Simulation summary

| crystal | symmetry | system | functional | result |
|---|---|---|---|---|
| Hf$_2$TaSi$_6$ | #21 | - | DFT (r2SCAN) | D(E) averaged from about 0.2 eV below to about 0.2 eV above E$_F$ 0.248 states/eV per atom |
| RhNiCuIn | F-43m | - | hybrid DFT (HSE06) | D(E) averaged from about 0.2 eV below to about 0.2 eV above E$_F$ 0.180 states/eV per atom; ⟨v$_F$⟩ 9.316 10⁵ m/s |
| LaNiSiN | #129 | - | DFT (r2SCAN) | D(E) averaged from about 0.2 eV below to about 0.2 eV above E$_F$ 0.457 states/eV per atom; Hill-averaged shear modulus G$_H$ 72.53 GPa; Hill-averaged Young's modulus 187.1 GPa; elastic stiffness c11 217.5 GPa; elastic stiffness c12 99.72 GPa; elastic stiffness c13 107.7 GPa |
| BaCu4As2 | R-3m | - | DFT-LDA | D(E) averaged from about 0.2 eV below to about 0.2 eV above E$_F$ 0.297 states/eV per atom |
| Ni$_6$SiSb | #123 | - | hybrid DFT (HSE06) | D(E) averaged from about 0.2 eV below to about 0.2 eV above E$_F$ 0.303 states/eV per atom; Hill-averaged shear modulus G$_H$ 83.90 GPa; Hill-averaged Young's modulus 221.8 GPa; elastic stiffness c11 300.2 GPa; elastic stiffness c12 156.6 GPa; elastic stiffness c13 163.4 GPa |
| LaAl$_2$Si$_2$ | #164 | +1% isotropic strain within the (0001) plane | HISS | D(E) averaged from about 0.2 eV below to about 0.2 eV above E$_F$ 0.313 states/eV per atom; E(ε) − E(0) 1.978 meV/atom; avg. in-plane stress (+ = tension) 1.389 GPa |
| Ni$_2$ZnGe | #225 | - | SOGGA | D(E) averaged from about 0.2 eV below to about 0.2 eV above E$_F$ 0.467 states/eV per atom; ⟨v$_F$⟩ 6.467 10⁵ m/s; polarization-averaged intraband plasma energy 6.827 eV; orientationally averaged ρλ figure of merit 7.123 10⁻¹⁶ Ω m² |
| Si$_3$C | #31 | -1.5% isotropic strain within the (100) plane | GFN1-xTB (tight binding) | D(E) averaged from about 0.2 eV below to about 0.2 eV above E$_F$ 0.033 states/eV per atom; E(ε) − E(0) 5.890 meV/atom; avg. in-plane stress (+ = tension) -4.050 GPa |